With DFT-PBEsol, we obtain for LiCaGe2 (Pnma) (r2SCAN structure, axes b < a < c) a mean Fermi velocity of 4.49 ×10⁵ m/s. Calculations on a surface Si atom (bonded to O and Si, and to 2 F and N of the adsorbate; 0.4 Å below the adsorbate-free surface's top heavy atom) beside reacted NF3 (split into N (on Si) and 3 × F (on Si)) on (OH + H)/Si(100)-(2×1) (one pair per dimer, all OH on one side of the row) (adsorbed at an areal density of 0.85/nm²) with r²SCAN ΔSCF on r²SCAN+rVV10 geometries (remark: other products may be lower) yield a core-level Si 2p3/2 binding energy (from the vacuum level of the adsorbate-free surface, calibrated to one measured line) of 106.31 eV, a core-level Si 2p3/2 binding-energy shift (relative to the substrate's own line) of 2.74 eV, an initial-state part of the Si 2p3/2 shift (relative to the substrate's own line) of 1.36 eV and a final-state (screening) part of the Si 2p3/2 shift (relative to the substrate's own line) of 1.38 eV. Calculations on a boron dopant on a silicon site in quartz (silicon(IV) oxide) (P3221) with DFT-HSE06 (remark: a lower state may be missing; not checked against measurements) yield an emission width at 300 K (electron capture at charge 0) of 0.98 eV. With DFT-r2SCAN, we obtain for wurtzite Al0.75Sc0.25N with Ga on 16.7% of the cation sites ((0001) film at -1% biaxial strain, one quasi-random Al28Sc12Ga8N48 cell, single domain) (remark: not checked against measurements) a piezoelectric constant e33 of 1.66 C/m², a piezoelectric constant e31 of -0.68 C/m², a piezoelectric constant e15 of -0.33 C/m² and a piezoelectric constant e31,f of a clamped film of -1.42 C/m².